compound & system & method & remark & mixing enthalpy ΔH$_{mix}$ with respect to SrHfSe$_{6}$ and BaHfSe$_{6}$ in the same 2D structure [meV per atom] \\
\hline
BaSrHf2Se12 & atomically thin sheet & PBE & doubtful: the cell and its end members may not have kept one structure & 5.303 \\